Computed values

Within HSE06@PBE, GeSi5N8 in Pm (biaxially strained by +1.2% in the (010) plane) is found to have a calculated band gap of 5.4 eV.
In2AuCl3 in P-3m1 (at 1.5 GPa) was studied in r²SCAN+rVV10+SOC, where its volume per atom equals 26 Å³/atom.
Au3Cu in Pm-3m (under uniaxial strain of +1% in the [001] direction) was studied in DFT-r2SCAN, where its calculated density equals 16.78 g cm⁻³, its mean nearest-neighbour distance equals 2.826 Å, its shortest Cu–neighbor distance in the first coordination shell equals 2.826 Å, its largest Cu–ligand distance in the first coordination shell equals 2.846 Å and its average lateral strain equals -0.419 %.
Within DFT (LDA), In2AsSb in P-4m2 is found to have a volume per atom of 31 Å³/atom.